1. AgCuO2 (001) surface [P21/c, #14], 12.0 Å film: DFT-PBEsol surface energy 0.89 J/m2
2. Au2Ag3 [I4/mmm], In substituting for Ag (next to 8 Ag and 4 Au), 1 in 15: DFT-PBEsol density of states within about 0.4 eV of the Fermi level 0.260 states/eV per atom
3. Mg4Au3In (10-10) surface [R-3m, #166], 6.8 Å film: DFT-PBEsol (remark: doubtful: the cells may differ in a second way, such as a distortion that only some of them made, so their differences needn't come from the stated change) density of states within about 0.2 eV of the Fermi level 0.380 states/eV per atom
4. V2WSi6 [C222, #21]: r2SCAN+SOC density of states within about 0.2 eV of the Fermi level 0.425 states/eV per atom
5. Ca6PtO8 [Fm-3m, #225], F incorporated on the O sublattice (FO) (6-fold site), 1 in 32: DFT-PBEsol substitution energy 0.28 eV
6. Ca2WO5 (001) surface [C2, #5], 10.7 Å film: hybrid DFT (HSE06) ionization energy 6.36 eV
7. RhPoBr [C2/m]: optB88-vdW energy of formation -0.44 eV/atom
8. Ti2SnO6 (11-20) surface [P-31m, #162], 10.0 Å film: DFT-PBEsol surface energy 1.12 J/m2
9. ordered W0.75Mo0.25 [C2/m, #12], neutral W vacancy (VW) (site 2 of 3), 32-atom cell, Mo-rich: MACE-MPA-0 (machine-learned potential) defect formation energy 3.37 eV
10. Hf2Mo3Ge4 [P21/c]: PET-OMAD-S (machine-learned potential) energy of formation -0.48 eV/atom
11. BaAuSn3 [I4mm, #107]: mBEEF density of states within about 0.2 eV of the Fermi level 0.263 states/eV per atom
12. BaMg2S3 (010) surface [Immm, #71], 5.2 Å film: DFT (r2SCAN) surface energy 0.41 J/m2
13. MgSc2SnO6 (10-10) surface [P-3m1, #164], 5.8 Å film: HSEsol theoretical smallest direct gap 2.864 eV
14. Ti6Ru7Al16 [Fm-3m], neutral Al-on-Ti antisite, 29-atom cell, from the pure elements: LAK (remark: doubtful: it includes the strain energy of another functional's geometry) defect formation energy -0.59 eV
15. ScCuIn [P63/mmc, #194]: DFT (LDA) density of states within about 0.2 eV of the Fermi level 0.786 states/eV per atom
16. ZnInNO [Pmc21], (010) surface, 11.6 Å film: PET-OMat-S (machine-learned potential) surface energy 1.43 J/m2